Calculations on a single Sb adatom at a close-packed step of Ta(110) with PBEsol yield a distance to the nearest Ta atom at the step's foot of 2.82 angstrom, a Bader charge at the foot of the step of -0.69 e and a magnitude of the Hirshfeld spin moment at the step's foot of 0.00 μ_B.
Calculations on isolated Na_ad on θ-TaN(0001) (clean, Ta termination) with rev-vdW-DF2 yield a shortest distance to an Ta atom at the most stable adsorption site of 3.28 angstrom, an adatom z coordinate at its ground-state site, with the clean surface's topmost atom at z = 0 of 2.80 angstrom, a Bader charge at the preferred adsorption site of 0.77 e and an adatom spin moment magnitude (Hirshfeld) at the preferred adsorption site of 0.00 μ_B.